[PBE] Ga4InSb5 in R3m, (11-20)-oriented surface, 4.5 Å thick film: surface energy = 0.3 J/m2
[r²SCAN] Fe3Re in P6_3/mmc, (0001)-oriented surface, 8.1 Å thick film (remark: doubtful: it includes the strain energy of another functional's geometry): surface energy = 2.3 J/m2
[PBE] VYSi2 in Pmc2_1, (110)-oriented surface, 9.2 Å thick film: surface energy = 1.1 J/m2
[WC] D023-Ga3Zr in I4/mmm, (100)-oriented surface, 4.0 Å thick film (remark: doubtful: it includes the strain energy of another functional's geometry): surface energy = 1.5 J/m2
[LDA] Ni2GeSi in Pmn21, (100) surface, 8.4 Å film (remark: doubtful: it includes the strain energy of another functional's geometry): surface energy = 2.1 J/m2
[PBE] PdPtSi2 in Pmn2_1, (100)-oriented surface, 7.1 Å thick film: surface energy = 1.4 J/m2
[SevenNet-l3i5 (machine-learned potential)] B27-TiB, (001)-oriented surface, 6.8 Å thick film: surface energy = 3.0 J/m2
[PBEsol] Ga2AlAs3 in Cmc2_1, (010)-oriented surface, 3.5 Å thick film: surface energy = 0.6 J/m2
[SevenNet-0 (machine-learned potential)] Al2Ga3Sb5 in R3m, (11-20)-oriented surface, 6.6 Å thick film: surface energy = 0.4 J/m2
[r²SCAN] In4NPAs2 in R3m, (11-20)-oriented surface, 6.1 Å thick film (remark: doubtful: it includes the strain energy of another functional's geometry): surface energy = 0.6 J/m2
[MACE-MPA-0 (machine-learned potential)] WSiO4 in I4_1md, (110)-oriented surface, 8.7 Å thick film: surface energy = 0.7 J/m2
[PBE] iron pyrite (FeS2), (001)-oriented surface, 10.7 Å thick film (remark: doubtful: it includes the strain energy of another functional's geometry): surface energy = 1.3 J/m2
[EAM (force field)] face-centered cubic Ru, (111)-oriented surface, 19.6 Å thick film: surface energy = 2.7 J/m2
[PBE+SOC] KI in Pm-3m, (110)-oriented surface, 6.1 Å thick film (remark: doubtful: it includes the strain energy of another functional's geometry): surface energy = 0.2 J/m2; vs measured: KI (Fm-3m): surface energy = 0.139 J/m² ((001) face, extrapolated to 0 K, cleavage or contact angle)
[PET-MAD-S 1.6 (machine-learned potential)] ZnBeCaGe2 in P4/nmm, (100)-oriented surface, 4.0 Å thick film: surface energy = 0.9 J/m2
[PBEsol] CsCl-type HgLa in Pm-3m, (110)-oriented surface, 5.5 Å thick film: surface energy = 1.2 J/m2